Computed values

- tetragonal ZnSrPF [P4/nmm]: r²SCAN's bands fitted to HSE06's (with spin-orbit coupling) energy gap E$_{g}$ of the band structure used, at the HSE06+SOC level 1.68 eV
- TiCu3Al2 [P63/mmc]: r²SCAN electrical resistivity at 300 K 31.3 micro-ohm cm
- Ag2GaAlTe4 [I-4], (110) surface: r²SCAN+rVV10 (remark: perhaps lowered by a distortion) E$_{surf}$ 0.59 J/m2
- orthorhombic Sr$_{3}$As$_{4}$ [Fdd2]: DD-r²SCANH with spin-orbit coupling computed bandgap energy 1.29 eV
- orthorhombic ScCa$_{2}$O$_{3}$ [Immm]: r²SCAN with the coupling to phonons electronic heat capacity coefficient calculated with r2SCAN, after any correction for spin-orbit interaction 5.22 mJ/(mol K²)
- rhombohedral PbLa$_{2}$O [R$\bar{3}$m]: HSE V/N 24.9 Å³/atom
- lanarkite-type lead oxymolybdate: r²SCAN computed min. direct gap 3.33 eV
- Sc2GaC [P63/mmc]: r²SCAN net magnetization 0.00 Bohr magnetons per atom